DFT results

| crystal | symmetry | functional | remark | result |
|---|---|---|---|---|
| Au2SnBi | Pmmn, #59 | PET-OMat-S (machine-learned potential) | without LO-TO splitting | highest optical phonon frequency at Γ 158 cm⁻¹ |
| Zn2Cd2SSe2Te | Amm2, #38 | r²SCAN | - | optical transition energy (median) 5.414 eV |
| RuAgCo2Al4 | I4/mmm, #139 | GGA-PBEsol | - | calculated bandgap energy 0.00 eV |
| MnCoFe2 | P4/mmm, #123 | GGA-PBEsol | - | average DOS within approximately ±0.2 eV of the Fermi level 1.140 states/eV per atom; Fermi-surface average of vF 2.093 10⁵ m/s; spin polarization near EF 6.05 %; maximum atom-resolved spin moment 2.278 Bohr magnetons; MAE (positive for easy axis) 0.008 meV per atom; magneto-crystalline anisotropy energy (MAE) per volume (positive values favour an easy axis) 0.126 MJ/m³ |